First-principles data

PBEsol predicts that tetragonal LaYCu2 (space group P4/mmm, #123) has a c33 of 101.2 GPa, a c44 of 25.73 GPa, an unscreened plasma energy averaged over polarisation directions of 5.043 eV, an intraband plasma energy for polarisation parallel to the basal plane of 5.362 eV, an intraband plasma frequency ωp (E ∥ c) of 4.335 eV and a ρ × λ (directional average) of 10.77 10⁻¹⁶ Ω m².

r2SCAN predicts that tetragonal In3Al2N5 (space group I-4m2, #119) has a c33 of 214.5 GPa, a c44 of 102.1 GPa, a Poisson's ratio νH in the Hill approximation of 0.302, a Vickers hardness (empirical model) of 11.41 GPa, a longitudinal wave velocity of the polycrystalline aggregate of 6.754 km s⁻¹ and a transverse acoustic velocity vT in polycrystalline form of 3.600 km s⁻¹.

PBEsol predicts that rhombohedral Nb5Ta2 (space group R-3m, #166) has a c33 of 230.2 GPa, a c44 of 53.61 GPa, a Poisson's ratio νH in the Hill approximation of 0.391, a longitudinal wave velocity of the polycrystalline aggregate of 4.720 km s⁻¹, a transverse acoustic velocity vT in polycrystalline form of 1.996 km s⁻¹ and a Debye temperature (elastic) of 258.5 K.

PBEsol predicts that tetragonal LaIrGe2Sn (space group I4mm, #107) has a c33 of 162.7 GPa, a c44 of 30.32 GPa, a Poisson's ratio νH in the Hill approximation of 0.337, a longitudinal wave velocity of the polycrystalline aggregate of 4.148 km s⁻¹, a transverse acoustic velocity vT in polycrystalline form of 2.058 km s⁻¹ and a Debye temperature (elastic) of 248.1 K.

PBEsol predicts that trigonal Y2ZrAg3 (space group P-3m1, #164) has a c33 of 132.9 GPa, a c44 of 17.98 GPa, an unscreened plasma energy averaged over polarisation directions of 3.903 eV, an intraband plasma energy for polarisation parallel to the basal plane of 4.009 eV, an intraband plasma frequency ωp (E ∥ c) of 3.681 eV and a ρ × λ (directional average) of 11.05 10⁻¹⁶ Ω m².

optPBE-vdW predicts that trigonal GeSb4Se7 (space group P-3m1, #164) has a c33 of 32.51 GPa, a c44 of 17.91 GPa and a Poisson's ratio νH in the Hill approximation of 0.232.

PBEsol predicts that rhombohedral NaLi2WO3F3 (space group R3, #146) has a c33 of 96.56 GPa, a c44 of 26.80 GPa, a highest Γ-point phonon frequency of the simulation cell of 916.9 cm^-1, an energy relative to the composition-weighted average of Na3WO3F3 and Li3WO3F3 in their R3 forms of -1.183 meV per atom, a Poisson's ratio νH in the Hill approximation of 0.260 and a longitudinal wave velocity of the polycrystalline aggregate of 4.453 km s⁻¹.

HSE06 gives tetragonal CaTiCu2Ge (space group I-4m2, #119) a c33 of 118.7 GPa, a c44 of 45.78 GPa, a Poisson's ratio νH in the Hill approximation of 0.294, a longitudinal wave velocity of the polycrystalline aggregate of 5.056 km s⁻¹, a transverse acoustic velocity vT in polycrystalline form of 2.731 km s⁻¹ and a Debye temperature (elastic) of 347.0 K.

PBEsol gives trigonal AgRb2GaF6 (space group P-3m1, #164) a c33 of 68.02 GPa, a c44 of 3.80 GPa, a Poisson's ratio νH in the Hill approximation of 0.278, a longitudinal wave velocity of the polycrystalline aggregate of 2.648 km s⁻¹, a transverse acoustic velocity vT in polycrystalline form of 1.469 km s⁻¹ and a Debye temperature (elastic) of 183.1 K.

HSE06 gives Hf2Ta3Pt (space group R-3m) a c33 of 321.9 GPa, a c44 of 86.89 GPa, a Poisson's ratio νH in the Hill approximation of 0.306, a longitudinal wave velocity of the polycrystalline aggregate of 4.339 km s⁻¹, a transverse acoustic velocity vT in polycrystalline form of 2.295 km s⁻¹ and a Debye temperature (elastic) of 285.4 K.

PBEsol gives tetragonal SrMg2PtZn (space group I4mm, #107) a c33 of 85.95 GPa, a c44 of 24.58 GPa, an unscreened plasma energy averaged over polarisation directions of 5.038 eV, an intraband plasma energy for polarisation parallel to the basal plane of 4.955 eV, an intraband plasma frequency ωp (E ∥ c) of 5.200 eV and a ρ × λ (directional average) of 14.04 10⁻¹⁶ Ω m².

PBEsol gives hexagonal Y3CuAl3Ge2 (space group P-62m, #189) a c33 of 169.7 GPa, a c44 of 84.62 GPa, a Poisson's ratio νH in the Hill approximation of 0.231, a longitudinal wave velocity of the polycrystalline aggregate of 5.612 km s⁻¹, a transverse acoustic velocity vT in polycrystalline form of 3.318 km s⁻¹ and a Debye temperature (elastic) of 409.0 K.

PBEsol gives hexagonal MgSrCu2 (space group P6_3/mmc, #194) a c33 of 58.94 GPa, a c44 of 15.78 GPa, a Poisson's ratio νH in the Hill approximation of 0.314, a longitudinal wave velocity of the polycrystalline aggregate of 3.859 km s⁻¹, a transverse acoustic velocity vT in polycrystalline form of 2.008 km s⁻¹ and a Debye temperature (elastic) of 237.8 K.

LDA gives Z-phase TaCrN a c33 of 599.7 GPa, a c44 of 133.0 GPa, a Poisson's ratio νH in the Hill approximation of 0.267, a longitudinal wave velocity of the polycrystalline aggregate of 6.833 km s⁻¹, a transverse acoustic velocity vT in polycrystalline form of 3.853 km s⁻¹ and a Debye temperature (elastic) of 579.3 K.

rVV10 gives trigonal W2Re2S7Se (space group P3m1, #156) a c33 of 57.39 GPa, a c44 of 14.63 GPa and a Poisson's ratio νH in the Hill approximation of 0.252.

HSE12 gives tetragonal Nb2Pt (space group I4/mcm, #140) a c33 of 478.0 GPa, a c44 of 115.8 GPa, a Poisson's ratio νH in the Hill approximation of 0.299, a longitudinal wave velocity of the polycrystalline aggregate of 5.654 km s⁻¹, a transverse acoustic velocity vT in polycrystalline form of 3.028 km s⁻¹ and a Debye temperature (elastic) of 388.1 K.

HSE06 predicts that tetragonal Mo2Al (space group I4/mcm, #140) has a c33 of 367.3 GPa, a c44 of 108.1 GPa, a Poisson's ratio νH in the Hill approximation of 0.296, a longitudinal wave velocity of the polycrystalline aggregate of 6.657 km s⁻¹, a transverse acoustic velocity vT in polycrystalline form of 3.584 km s⁻¹ and a Debye temperature (elastic) of 482.0 K.

PBEsol gives Rh2In3 (space group P-3m1) a c33 of 243.9 GPa, a c44 of 38.85 GPa, an unscreened plasma energy averaged over polarisation directions of 5.461 eV, an intraband plasma energy for polarisation parallel to the basal plane of 5.663 eV, an intraband plasma frequency ωp (E ∥ c) of 5.032 eV and a ρ × λ (directional average) of 10.01 10⁻¹⁶ Ω m².

HSE06 gives hexagonal W2GeC (space group P6_3/mmc, #194) a c33 of 366.6 GPa, a c44 of 123.4 GPa, a Poisson's ratio νH in the Hill approximation of 0.345, a longitudinal wave velocity of the polycrystalline aggregate of 5.189 km s⁻¹, a transverse acoustic velocity vT in polycrystalline form of 2.527 km s⁻¹ and a Debye temperature (elastic) of 357.9 K.

r2SCAN gives tetragonal Ba2Cd2As2O (space group I4/mmm, #139) a c33 of 75.96 GPa, a c44 of 15.25 GPa, a Poisson's ratio νH in the Hill approximation of 0.281, a longitudinal wave velocity of the polycrystalline aggregate of 3.614 km s⁻¹, a transverse acoustic velocity vT in polycrystalline form of 1.993 km s⁻¹ and a Debye temperature (elastic) of 223.7 K.

PBEsol predicts that trigonal Zn2LaS3 (space group P-3m1, #164) has a c33 of 157.4 GPa, a c44 of 38.01 GPa, a Poisson's ratio νH in the Hill approximation of 0.317, a longitudinal wave velocity of the polycrystalline aggregate of 4.866 km s⁻¹, a transverse acoustic velocity vT in polycrystalline form of 2.518 km s⁻¹ and a Debye temperature (elastic) of 316.4 K.

LDA predicts that CsRbK2Se2 (space group P4mm) has a c33 of 36.67 GPa, a c44 of 7.73 GPa, a Poisson's ratio νH in the Hill approximation of 0.319, a longitudinal wave velocity of the polycrystalline aggregate of 3.062 km s⁻¹, a transverse acoustic velocity vT in polycrystalline form of 1.579 km s⁻¹ and a Debye temperature (elastic) of 161.5 K.